{"formula": "Fe₃Se₄S₂", "sg": "Pm, No. 6", "xc": "r2SCAN", "rate of change of the band gap with pressure [meV/GPa]": 5.9, "calculated change in band gap per unit volumetric strain [eV]": -0.78, "calculated direct-gap volume deformation potential a_V [eV]": -1.00, "incompressibility K [GPa]": 132}
{"formula": "IrPdZnAl", "sg": "P4mm, No. 99", "xc": "r2SCAN", "bulk modulus B [GPa]": 199}
{"formula": "Li₅MnH₈", "sg": "Cmmm, No. 65", "xc": "r2SCAN", "3d-projected electron count per Mn site in the occupied bands": 5.8, "band center ε_3d − E_VBM of occupied Mn states [eV]": -2.55, "1s-projected electron count per H site in the occupied bands": 1.4, "band center ε_1s − E_VBM of occupied H states [eV]": -3.73}
{"formula": "NiGaRhO₄", "sg": "P4₁22, No. 91", "xc": "r2SCAN+U", "formation enthalpy [eV atom⁻¹]": -1.5}
{"formula": "Na₂CS₃", "sg": "C2/c, No. 15", "xc": "r2SCAN", "2p-projected electron count per C site in the occupied bands": 3.1, "3p-projected electron count per S site in the occupied bands": 4.6, "band center ε_3p − E_VBM of occupied S states [eV]": -2.46}
{"formula": "Ti5InBi2", "sg": "I4/mcm", "xc": "r2SCAN", "6s-projected electron count per Bi site in the occupied bands": 1.6, "occupied Bi 6s band center relative to the Fermi level [eV]": -12.00, "6p-projected electron count per Bi site in the occupied bands": 3.7, "occupied Bi 6p band center relative to the Fermi level [eV]": -3.76}
{"formula": "Tl₃SbSe₃", "sg": "P2₁3, No. 198", "xc": "r2SCAN+rVV10", "rate of change of the band gap with pressure [meV/GPa]": -64.0, "calculated change in band gap per unit volumetric strain [eV]": 1.57, "calculated direct-gap volume deformation potential a_V [eV]": 1.52, "incompressibility K [GPa]": 24.5}
{"formula": "LaIr₂Zn₂B", "sg": "P4/mmm, No. 123", "xc": "r2SCAN", "principal EFG component V_zz at the La site [×10²¹ V/m²]": -13.0, "La quadrupolar asymmetry parameter η_Q": 0.00, "absolute value of eQV_zz/h at the lanthanum nucleus [MHz]": 64.9, "highest NQR transition frequency for La [MHz]": 13.9, "principal EFG component V_zz at the Zn site [×10²¹ V/m²]": -5.01, "Zn quadrupolar asymmetry parameter η_Q": 0.00}
{"formula": "Ni₃(BO₃)₂ kotoite", "xc": "r2SCAN+U", "largest spin magnetic moment in an atom-centered sphere [μ_B]": 1.71, "altermagnetic stabilisation energy, min E_other − min E_AM [meV per magnetic atom]": -3.0}
{"formula": "SnCl₄", "sg": "P2₁/c, No. 14", "xc": "r2SCAN+rVV10", "shortest Sn–Cl distance [angstrom]": 2.30}
{"formula": "CaLaAgAu", "sg": "F4̄3m, No. 216", "xc": "r2SCAN", "free-carrier plasma frequency [eV]": 4.56, "square root of the mean-square Fermi velocity [×10⁵ m/s]": 5.33, "λ × ρ_0 [×10⁻¹⁶ Ω m²]": 13.1}
{"formula": "Ti4Fe2O", "sg": "Fd-3m", "xc": "r2SCAN", "Fe magnetic moment [μ_B]": 2.00}
{"formula": "Ti₄NbIn₅", "sg": "P4/mmm, No. 123", "xc": "r2SCAN", "mean Bader atomic volume of titanium [Å^3]": 14.0, "mean Bader atomic volume of niobium [Å^3]": 18.3, "mean Bader atomic volume of indium [Å^3]": 23.6}
{"formula": "C₁₆H₁₁N₅S₂", "sg": "P1̄, No. 2", "xc": "r2SCAN+rVV10", "formation enthalpy [eV atom⁻¹]": 0.1}
{"formula": "Ru₂I₃Br₃", "sg": "Pm, No. 6", "xc": "r2SCAN+rVV10", "mean Bader atomic volume of ruthenium [Å^3]": 14.8, "mean Bader atomic volume of iodine [Å^3]": 38.2, "mean Bader atomic volume of bromine [Å^3]": 31.4}
{"formula": "LaScZn4", "sg": "P6/mmm", "xc": "r2SCAN", "principal EFG component V_zz at the La site [×10²¹ V/m²]": -8.41, "La quadrupolar asymmetry parameter η_Q": 0.00, "absolute value of eQV_zz/h at the lanthanum nucleus [MHz]": 41.9, "highest NQR transition frequency for La [MHz]": 8.98, "principal EFG component V_zz at the Sc site [×10²¹ V/m²]": 0.17, "Sc quadrupolar asymmetry parameter η_Q": 0.00}
{"formula": "EuGa", "sg": "C2/m", "xc": "r2SCAN", "absorptive part of the interband relative permittivity at 0.5 eV": 49, "absorptive part of the interband relative permittivity at 0.75 eV": 41, "absorptive part of the interband relative permittivity at 1 eV": 31, "absorptive part of the interband relative permittivity at 1.25 eV": 26, "absorptive part of the interband relative permittivity at 1.5 eV": 24, "absorptive part of the interband relative permittivity at 2 eV": 18}
{"formula": "ErCo₅P₃", "sg": "Pnma, No. 62", "xc": "r2SCAN", "Er 5d partial density of states at the Fermi level per eV per Er atom": 0.26, "Co 3d partial density of states at the Fermi level per eV per Co atom": 0.52, "P 3p partial density of states at the Fermi level per eV per P atom": 0.13}
{"formula": "CaLaCuFeO₆", "sg": "Pc, No. 7", "xc": "r2SCAN+U", "average volume per atom [Å³/atom]": 11}
{"formula": "K₂Ce₂PuSe₆", "sg": "C2/m, No. 12", "xc": "r2SCAN+rVV10", "calculated band-gap energy (incl. SOC) [eV]": 0.00}
{"formula": "Ca2InAl", "sg": "P4/mmm", "xc": "r2SCAN", "formation enthalpy [eV atom⁻¹]": -0.4}
{"formula": "La2MgGeO6", "sg": "R-3", "xc": "r2SCAN shifted to the HSE06 gap", "ordinary index n_o at 589 nm (E ⊥ c)": 2.06, "refractive index n in the crystallographic c direction at λ = 589 nm": 2.02}
{"formula": "In2CrBr8", "sg": "C2/m", "xc": "r2SCAN+U+rVV10 shifted to the HSE06 gap", "refractive index extrapolated to infinite wavelength": 1.90, "optical permittivity ε_opt": 3.63, "n at 589 nm": 1.97, "birefringence in the long-wavelength limit": 0.114, "optical birefringence at 589 nm": 0.130, "direct optical absorption onset E_onset at 1 μm⁻¹ [eV]": 2.55}
{"formula": "RbLaSiSe₄", "sg": "P2₁, No. 4", "xc": "r2SCAN+rVV10 shifted to the HSE06 gap", "refractive index extrapolated to infinite wavelength": 2.30, "optical permittivity ε_opt": 5.30, "n at 589 nm": 2.43, "birefringence in the long-wavelength limit": 0.090, "optical birefringence at 589 nm": 0.121, "Abbe number (ν_d)": 13}